Al (space group No. 225), in shear on (001) along [110], other stresses relaxed
functional: DFT-r2SCAN
remark: past the first instability in r2SCAN
shortest Al–Al bond length at peak stress among bonds present in the unstrained crystal: 2.71 Å
length of the longest original Al–Al bond at the stress maximum: 3.14 Å

the Σ19 (116)[1-10] symmetric tilt grain boundary in CsCl-type NiAl
functional: DFT-r2SCAN
shortest aluminum-aluminum distance: 2.57 Å
d_min(Al-Ni): 2.31 Å
shortest nickel-nickel distance: 2.52 Å

Σ33 (714)[11-2] symmetric tilt grain boundary in CsCl-type IrAl
functional: DFT-r2SCAN
shortest aluminum-aluminum distance: 2.61 Å
d_min(Al-Ir): 2.40 Å
shortest iridium-iridium distance: 2.61 Å

the Σ5 (310)[001] symmetric tilt grain boundary in CsCl-type RhAl
functional: DFT-r2SCAN
shortest aluminum-aluminum distance: 2.60 Å
d_min(Al-Rh): 2.47 Å
shortest rhodium-rhodium distance: 2.59 Å